Crystal & Space group & experiment & Method & Remark & Result \\
\hline
InAl$_{2}$P$_{3}$ & P3m1, #156 & - & SevenNet-l3i5 (machine-learned potential) & - & c$_{44}$ 31.13 GPa \\
Al$_{4}$Te$_{2}$SeS & P3m1, #156 & - & PET-OMat-S+D3(BJ) (machine-learned potential) & - & c$_{44}$ 9.10 GPa \\
TiCoAl$_{2}$ & P4/mmm, #123 & - & EAM (force field) & - & c$_{44}$ 57.02 GPa; Poisson's ratio (Hill) 0.330 \\
MgCu2Se2 & P-4m2 & - & PBE+D3(BJ) & doubtful & c$_{44}$ 5.35 GPa; Poisson's ratio (Hill) 0.417; speed of sound (longitudinal, polycrystalline) 4.157 km s⁻¹; transverse acoustic velocity v$_{T}$ in polycrystalline form 1.565 km s⁻¹; θ$_{D}$ from the mean sound velocity 196.9 K \\
La$_{2}$PN & P4/mmm, #123 & - & DFT (r2SCAN) & - & c$_{44}$ 49.17 GPa; Poisson's ratio (Hill) 0.243; speed of sound (longitudinal, polycrystalline) 5.447 km s⁻¹; transverse acoustic velocity v$_{T}$ in polycrystalline form 3.174 km s⁻¹; θ$_{D}$ from the mean sound velocity 365.5 K \\
HfRh3 & Pm-3m & Debye temperature = 400 K (Cu3Au type, calorimetric, annealed 3 h at 1700 °C, low-temperature specific heat) & DFT (PBE) & - & c$_{44}$ 148.0 GPa; Poisson's ratio (Hill) 0.276; speed of sound (longitudinal, polycrystalline) 5.325 km s⁻¹; transverse acoustic velocity v$_{T}$ in polycrystalline form 2.963 km s⁻¹; θ$_{D}$ from the mean sound velocity 394.5 K \\
Cd4Zn2SeS5 & P3m1 & - & MACE-MPA-0+D3(BJ) (machine-learned potential) & - & c$_{44}$ 9.90 GPa; Poisson's ratio (Hill) 0.384; speed of sound (longitudinal, polycrystalline) 4.039 km s⁻¹; transverse acoustic velocity v$_{T}$ in polycrystalline form 1.752 km s⁻¹; θ$_{D}$ from the mean sound velocity 204.8 K \\
In4S2SeTe & P3m1, No. 156 & - & PBE+D3(BJ) & - & c$_{44}$ 11.36 GPa \\